{"compound": "PdBiPo", "space_group": "P2_13", "method": "isotropic Eliashberg theory in PBEsol", "superconducting temperature by isotropic Eliashberg theory [K]": 0.2}
{"compound": "AlPSe4", "space_group": "I222", "method": "r2SCAN+rVV10", "volume [Å³ per atom]": 27.9}
{"compound": "Pr2Pt8B", "space_group": "P-6m2", "method": "r2SCAN+rVV10", "remark": "4f levels left out", "calculated band gap [eV]": 0.00}
{"compound": "Ruddlesden-Popper Ba2SnO4", "space_group": "I4/mmm", "method": "the study of doping limits (r2SCAN, against HSE06's band edges)", "p-type doping limit above the valence-band top [eV]": 0.78, "n-type doping limit below the conduction-band bottom [eV]": -0.02}
{"compound": "LiPH2S2", "space_group": "C2/m", "method": "HSE06 hybrid DFT", "calculated band gap [eV]": 3.62}
{"compound": "BaCu2Sn2", "space_group": "C2/m", "method": "r2SCAN meta-GGA", "volume [Å³ per atom]": 24.5}
{"compound": "Ag2Mo2O7", "space_group": "P-1", "method": "r2SCAN with independent particles and HSE06's gap", "electronic permittivity by independent particles": 5.58, "Abbe number": 12.3, "spread of the onset of absorption between polarisations [eV]": 0.19, "limiting solar efficiency of a film 500 nm thick [%]": 2.8, "absorption coefficient at 589 nm [per μm]": 0.00}
{"compound": "CdB21N21", "space_group": "P-6", "method": "HSE06 hybrid DFT", "calculated least direct gap [eV]": 4.18}
{"compound": "CsCo2NbSe6", "space_group": "C2", "method": "r2SCAN meta-GGA", "volume [Å³ per atom]": 27.7}
{"compound": "CaPtAs", "space_group": "P63/mmc", "method": "PBEsol, Reuss's bound at 300 K", "Reuss bulk modulus at 300 K by PBEsol [GPa]": 70}
{"compound": "In3AsTe3", "space_group": "R3m", "system": "temperature: 300, bands: hse06, carriers: holes, doping: 19", "method": "phonons at Γ and the response to a field (r2SCAN+rVV10)", "static permittivity, as AMSET was given it": 13.3, "polar phonon's effective energy [meV]": 19}
{"compound": "AgP3", "space_group": "I-42d", "lab value": "AgP3 (phase not stated): density 3.881 g/cm³", "method": "r2SCAN meta-GGA", "density [g/cm³]": 4.28, "energy above competing phases [meV/atom]": 139, "cohesive energy [eV/atom]": 3.17}
{"compound": "LaIrSi2P", "space_group": "I4mm", "method": "r2SCAN+rVV10", "density [g/cm³]": 7.82, "cohesive energy [eV/atom]": 5.97, "states at Fermi level [per eV per atom]": 0.283}
{"compound": "RbB6", "space_group": "Pm-3m", "method": "r2SCAN meta-GGA", "net moment [μB per atom]": 0.00}
{"compound": "LiCuF4", "space_group": "Cmmm", "method": "HSE06 hybrid DFT", "volume [Å³ per atom]": 10.8}
{"compound": "BaSr", "space_group": "Pm-3m", "method": "anisotropic Eliashberg theory in PBEsol", "superconducting temperature by anisotropic Eliashberg theory [K]": 0.0}